Calculated properties

Ba3Sr5 in Cmmm by DFT (r2SCAN) -> bulk elastic modulus 10 GPa